Simulation summary

Rb3NpO4(OH)2·3H2O in C2/c, No. 15
functional: r2SCAN
root mean square displacement (RMSD) of O along the crystallographic a axis at 298 K: 0.163 Å
rms vibrational amplitude of O in the b direction at 298 K: 0.167 Å
u_rms,∥c(O, 298 K): 0.155 Å
root mean square displacement (RMSD) of H along the crystallographic a axis at 298 K: 0.183 Å
rms vibrational amplitude of H in the b direction at 298 K: 0.197 Å
u_rms,∥c(H, 298 K): 0.178 Å

Ba7Br2Cl12 in P-6, No. 174
functional: r2SCAN+rVV10
u_rms,∥c(Ba, 298 K): 0.129 Å
root mean square atomic displacement (Ba, ⊥ c, 298 K): 0.125 Å
u_rms,∥c(Br, 298 K): 0.208 Å
root mean square atomic displacement (Br, ⊥ c, 298 K): 0.180 Å
u_rms,∥c(Cl, 298 K): 0.133 Å
root mean square atomic displacement (Cl, ⊥ c, 298 K): 0.131 Å

Cd4Se3Te in Pmm2, No. 25
functional: r2SCAN+rVV10
root mean square displacement (RMSD) of Se along the crystallographic a axis at 298 K: 0.129 Å
rms vibrational amplitude of Se in the b direction at 298 K: 0.130 Å
u_rms,∥c(Se, 298 K): 0.138 Å

BaLu2O4 in Cmcm, No. 63
functional: r2SCAN
root mean square displacement (RMSD) of Ba along the crystallographic a axis at 298 K: 0.069 Å
rms vibrational amplitude of Ba in the b direction at 298 K: 0.085 Å
u_rms,∥c(Ba, 298 K): 0.080 Å
root mean square displacement (RMSD) of Lu along the crystallographic a axis at 298 K: 0.069 Å
rms vibrational amplitude of Lu in the b direction at 298 K: 0.068 Å
u_rms,∥c(Lu, 298 K): 0.066 Å

CrTiTaO6 in P42nm
functional: r2SCAN+U
u_rms,∥c(Cr, 298 K): 0.051 Å
root mean square atomic displacement (Cr, ⊥ c, 298 K): 0.056 Å
u_rms,∥c(Ti, 298 K): 0.067 Å
root mean square atomic displacement (Ti, ⊥ c, 298 K): 0.082 Å
u_rms,∥c(Ta, 298 K): 0.060 Å
root mean square atomic displacement (Ta, ⊥ c, 298 K): 0.072 Å

BiMgMnO6 in P-1, No. 2
functional: r2SCAN
root mean square displacement (RMSD) of Bi along the crystallographic a axis at 298 K: 0.062 Å
rms vibrational amplitude of Bi in the b direction at 298 K: 0.066 Å
u_rms,∥c(Bi, 298 K): 0.087 Å
root mean square displacement (RMSD) of Mg along the crystallographic a axis at 298 K: 0.084 Å
rms vibrational amplitude of Mg in the b direction at 298 K: 0.100 Å
u_rms,∥c(Mg, 298 K): 0.075 Å

Li2O4U in Pnma, No. 62
functional: r2SCAN
root mean square displacement (RMSD) of O along the crystallographic a axis at 298 K: 0.091 Å
rms vibrational amplitude of O in the b direction at 298 K: 0.098 Å
u_rms,∥c(O, 298 K): 0.094 Å

KCaBr3 in Pnma
functional: r2SCAN+rVV10
root mean square displacement (RMSD) of Br along the crystallographic a axis at 298 K: 0.163 Å
rms vibrational amplitude of Br in the b direction at 298 K: 0.171 Å
u_rms,∥c(Br, 298 K): 0.174 Å

Er(SeO3)F in P21/c
functional: r2SCAN
root mean square displacement (RMSD) of O along the crystallographic a axis at 298 K: 0.080 Å
rms vibrational amplitude of O in the b direction at 298 K: 0.098 Å
u_rms,∥c(O, 298 K): 0.107 Å
root mean square displacement (RMSD) of F along the crystallographic a axis at 298 K: 0.131 Å
rms vibrational amplitude of F in the b direction at 298 K: 0.088 Å
u_rms,∥c(F, 298 K): 0.080 Å

CuO6P2 in C2/c, No. 15
functional: r2SCAN
root mean square displacement (RMSD) of Cu along the crystallographic a axis at 298 K: 0.112 Å
rms vibrational amplitude of Cu in the b direction at 298 K: 0.075 Å
u_rms,∥c(Cu, 298 K): 0.083 Å
root mean square displacement (RMSD) of P along the crystallographic a axis at 298 K: 0.096 Å
rms vibrational amplitude of P in the b direction at 298 K: 0.072 Å
u_rms,∥c(P, 298 K): 0.084 Å

AgDyTe2 in P-421m, No. 113
functional: r2SCAN+rVV10
u_rms,∥c(Ag, 298 K): 0.160 Å
root mean square atomic displacement (Ag, ⊥ c, 298 K): 0.157 Å
u_rms,∥c(Dy, 298 K): 0.106 Å
root mean square atomic displacement (Dy, ⊥ c, 298 K): 0.107 Å
u_rms,∥c(Te, 298 K): 0.108 Å
root mean square atomic displacement (Te, ⊥ c, 298 K): 0.109 Å

La4N2Te3 in Pnma, No. 62
functional: r2SCAN+rVV10
root mean square displacement (RMSD) of La along the crystallographic a axis at 298 K: 0.091 Å
rms vibrational amplitude of La in the b direction at 298 K: 0.091 Å
u_rms,∥c(La, 298 K): 0.090 Å
root mean square displacement (RMSD) of N along the crystallographic a axis at 298 K: 0.099 Å
rms vibrational amplitude of N in the b direction at 298 K: 0.088 Å
u_rms,∥c(N, 298 K): 0.099 Å

Pr2S5Th in Pnma, No. 62
functional: r2SCAN
root mean square displacement (RMSD) of S along the crystallographic a axis at 298 K: 0.092 Å
rms vibrational amplitude of S in the b direction at 298 K: 0.088 Å
u_rms,∥c(S, 298 K): 0.087 Å

scheelite-type AsLaO4
functional: r2SCAN
u_rms,∥c(La, 298 K): 0.067 Å
root mean square atomic displacement (La, ⊥ c, 298 K): 0.074 Å
u_rms,∥c(As, 298 K): 0.069 Å
root mean square atomic displacement (As, ⊥ c, 298 K): 0.062 Å
u_rms,∥c(O, 298 K): 0.091 Å
root mean square atomic displacement (O, ⊥ c, 298 K): 0.090 Å

orthorhombic CaHfO3 in Pnma, No. 62
functional: r2SCAN
root mean square displacement (RMSD) of Ca along the crystallographic a axis at 298 K: 0.079 Å
rms vibrational amplitude of Ca in the b direction at 298 K: 0.090 Å
u_rms,∥c(Ca, 298 K): 0.081 Å
root mean square displacement (RMSD) of Hf along the crystallographic a axis at 298 K: 0.054 Å
rms vibrational amplitude of Hf in the b direction at 298 K: 0.055 Å
u_rms,∥c(Hf, 298 K): 0.056 Å

AgB2O6Sr2 in C2/m, No. 12
functional: r2SCAN
root mean square displacement (RMSD) of Ag along the crystallographic a axis at 298 K: 0.112 Å
rms vibrational amplitude of Ag in the b direction at 298 K: 0.072 Å
u_rms,∥c(Ag, 298 K): 0.078 Å
root mean square displacement (RMSD) of Sr along the crystallographic a axis at 298 K: 0.106 Å
rms vibrational amplitude of Sr in the b direction at 298 K: 0.096 Å
u_rms,∥c(Sr, 298 K): 0.090 Å

Mg3Nb2O8 in Cmce, No. 64
functional: r2SCAN
root mean square displacement (RMSD) of Mg along the crystallographic a axis at 298 K: 0.073 Å
rms vibrational amplitude of Mg in the b direction at 298 K: 0.081 Å
u_rms,∥c(Mg, 298 K): 0.075 Å
root mean square displacement (RMSD) of Nb along the crystallographic a axis at 298 K: 0.068 Å
rms vibrational amplitude of Nb in the b direction at 298 K: 0.063 Å
u_rms,∥c(Nb, 298 K): 0.062 Å

CaO6Si2V in C2/c, No. 15
functional: r2SCAN+U
root mean square displacement (RMSD) of Si along the crystallographic a axis at 298 K: 0.061 Å
rms vibrational amplitude of Si in the b direction at 298 K: 0.065 Å
u_rms,∥c(Si, 298 K): 0.061 Å
root mean square displacement (RMSD) of O along the crystallographic a axis at 298 K: 0.079 Å
rms vibrational amplitude of O in the b direction at 298 K: 0.084 Å
u_rms,∥c(O, 298 K): 0.079 Å

Fe4NiO8Zn in R3m, No. 160
functional: r2SCAN+U
u_rms,∥c(Zn, 298 K): 0.072 Å
root mean square atomic displacement (Zn, ⊥ c, 298 K): 0.072 Å
u_rms,∥c(Ni, 298 K): 0.060 Å
root mean square atomic displacement (Ni, ⊥ c, 298 K): 0.068 Å
u_rms,∥c(Fe, 298 K): 0.070 Å
root mean square atomic displacement (Fe, ⊥ c, 298 K): 0.064 Å

Cs2Pd3Se4 in Fmmm
functional: r2SCAN+rVV10
root mean square displacement (RMSD) of Cs along the crystallographic a axis at 298 K: 0.150 Å
rms vibrational amplitude of Cs in the b direction at 298 K: 0.145 Å
u_rms,∥c(Cs, 298 K): 0.173 Å
root mean square displacement (RMSD) of Pd along the crystallographic a axis at 298 K: 0.119 Å
rms vibrational amplitude of Pd in the b direction at 298 K: 0.108 Å
u_rms,∥c(Pd, 298 K): 0.158 Å

Li(H2SeO3)(HSeO3) in Pc
functional: r2SCAN
root mean square displacement (RMSD) of Li along the crystallographic a axis at 298 K: 0.129 Å
rms vibrational amplitude of Li in the b direction at 298 K: 0.165 Å
u_rms,∥c(Li, 298 K): 0.137 Å
root mean square displacement (RMSD) of H along the crystallographic a axis at 298 K: 0.166 Å
rms vibrational amplitude of H in the b direction at 298 K: 0.168 Å
u_rms,∥c(H, 298 K): 0.152 Å

FeMnSi in P-62m, No. 189
functional: r2SCAN
u_rms,∥c(Mn, 298 K): 0.071 Å
root mean square atomic displacement (Mn, ⊥ c, 298 K): 0.078 Å
u_rms,∥c(Fe, 298 K): 0.073 Å
root mean square atomic displacement (Fe, ⊥ c, 298 K): 0.062 Å
u_rms,∥c(Si, 298 K): 0.081 Å
root mean square atomic displacement (Si, ⊥ c, 298 K): 0.066 Å

I2Te2Th in C2/m, No. 12
functional: r2SCAN+rVV10
root mean square displacement (RMSD) of Th along the crystallographic a axis at 298 K: 0.115 Å
rms vibrational amplitude of Th in the b direction at 298 K: 0.105 Å
u_rms,∥c(Th, 298 K): 0.129 Å
root mean square displacement (RMSD) of Te along the crystallographic a axis at 298 K: 0.149 Å
rms vibrational amplitude of Te in the b direction at 298 K: 0.142 Å
u_rms,∥c(Te, 298 K): 0.160 Å

NiNb2O6 in Pbcn
functional: r2SCAN+U
root mean square displacement (RMSD) of O along the crystallographic a axis at 298 K: 0.076 Å
rms vibrational amplitude of O in the b direction at 298 K: 0.077 Å
u_rms,∥c(O, 298 K): 0.073 Å

Bi2DyIO4 in P4/mmm, No. 123
functional: r2SCAN
u_rms,∥c(I, 298 K): 0.131 Å
root mean square atomic displacement (I, ⊥ c, 298 K): 0.106 Å

Zn2CoO4 in P4122
functional: r2SCAN+U
u_rms,∥c(Zn, 298 K): 0.077 Å
root mean square atomic displacement (Zn, ⊥ c, 298 K): 0.075 Å
u_rms,∥c(Co, 298 K): 0.054 Å
root mean square atomic displacement (Co, ⊥ c, 298 K): 0.056 Å
u_rms,∥c(O, 298 K): 0.073 Å
root mean square atomic displacement (O, ⊥ c, 298 K): 0.071 Å

BiLa3S6 in R-3, No. 148
functional: r2SCAN+rVV10
u_rms,∥c(La, 298 K): 0.108 Å
root mean square atomic displacement (La, ⊥ c, 298 K): 0.103 Å
u_rms,∥c(Bi, 298 K): 0.110 Å
root mean square atomic displacement (Bi, ⊥ c, 298 K): 0.105 Å
u_rms,∥c(S, 298 K): 0.128 Å
root mean square atomic displacement (S, ⊥ c, 298 K): 0.110 Å

Ca5SnTe6 in C2/m, No. 12
functional: r2SCAN+rVV10
root mean square displacement (RMSD) of Ca along the crystallographic a axis at 298 K: 0.114 Å
rms vibrational amplitude of Ca in the b direction at 298 K: 0.114 Å
u_rms,∥c(Ca, 298 K): 0.114 Å
root mean square displacement (RMSD) of Sn along the crystallographic a axis at 298 K: 0.123 Å
rms vibrational amplitude of Sn in the b direction at 298 K: 0.124 Å
u_rms,∥c(Sn, 298 K): 0.123 Å

AgCrS2Se2Sn in Imm2, No. 44
functional: r2SCAN
root mean square displacement (RMSD) of S along the crystallographic a axis at 298 K: 0.093 Å
rms vibrational amplitude of S in the b direction at 298 K: 0.093 Å
u_rms,∥c(S, 298 K): 0.092 Å

Mg6SiSn2 in Immm, No. 71
functional: r2SCAN
root mean square displacement (RMSD) of Si along the crystallographic a axis at 298 K: 0.091 Å
rms vibrational amplitude of Si in the b direction at 298 K: 0.090 Å
u_rms,∥c(Si, 298 K): 0.089 Å

MgN2Zr in Pnma, No. 62
functional: r2SCAN
root mean square displacement (RMSD) of Mg along the crystallographic a axis at 298 K: 0.076 Å
rms vibrational amplitude of Mg in the b direction at 298 K: 0.068 Å
u_rms,∥c(Mg, 298 K): 0.075 Å
root mean square displacement (RMSD) of Zr along the crystallographic a axis at 298 K: 0.059 Å
rms vibrational amplitude of Zr in the b direction at 298 K: 0.057 Å
u_rms,∥c(Zr, 298 K): 0.061 Å

Mn2S4Sr in Fdd2, No. 43
functional: r2SCAN
root mean square displacement (RMSD) of S along the crystallographic a axis at 298 K: 0.100 Å
rms vibrational amplitude of S in the b direction at 298 K: 0.123 Å
u_rms,∥c(S, 298 K): 0.104 Å